Calculated properties

PBE gives the (010) surface of HfSiO4 (space group Cmmm) (6.5 Å film) a conduction band minimum below the vacuum level of 5.38 eV.

AM05 gives the (10-11) surface of corundum-type In2O3 (space group R-3c) (9.2 Å film) a conduction band minimum below the vacuum level of 5.48 eV. In experiments on In2O3 (Ia-3), the electron affinity is 4.45 eV.

r2SCAN predicts that the (112̄0) ordered Mg₀.₅Zn₀.₅O surface (space group R3m) (4.8 Å thick film) has a conduction band minimum below the vacuum level of 3.12 eV.

r²SCAN+rVV10 gives the (010) GaIn₂Sb₃ surface (space group Imm2) (13.5 Å thick film) a conduction band minimum below the vacuum level of 4.15 eV.